Calculated properties

## MgHg3STe3 (space group Pmm2)
PET-OMAD-S (machine-learned potential) results
remark: without LO-TO splitting
highest zone-center phonon frequency: 319 cm-1

## VSSe (space group Cm)
BEEF-vdW results
remark: doubtful: it includes the strain energy of another functional's geometry
formation energy: -0.8 eV/atom